HSE06 gives PdIn3Bi3 in I4mm (remark: doubtful: it includes the strain energy of another functional's geometry) a formation energy of -0.09 eV/atom.
PET-OMat-S (machine-learned potential) predicts that Sc5GaTe4 in I4/m has a modulus of rigidity (Hill average) of 29.57 GPa, an E_Hill of 76.01 GPa, a second-order elastic constant C11 of 109.5 GPa, a second-order elastic constant C12 of 36.69 GPa, a second-order elastic constant C13 of 23.28 GPa and a second-order elastic constant C33 of 147.2 GPa.